DFT-r2SCAN predicts that ordered Cu2Si0.5Ge0.5S2Te (space group No. 8) has a mh* (harmonic average over directions) of 0.302 m0, a highest zone-center phonon frequency of the computed cell of 509.6 cm⁻¹ and a Cu2GeS2Te–Cu2SiS2Te mixing energy (Imm2 endmembers as reference) of 0.795 meV atom⁻¹. DFT-r2SCAN gives Al4 C1 O4 (space group No. 36) ((001)-plane biaxial strain: +1%, cell clamped out of plane) a static dielectric constant of 6.0. MGGAC gives Be1 Cd1 Sb4 Sn2 (space group No. 121) a calculated band-gap energy of 0.51 eV. rev-vdW-DF2 predicts that Mg2Sn3S5 (space group R-3m) has a density of states within about 0.2 eV of the Fermi energy of 0.031 states/eV per atom.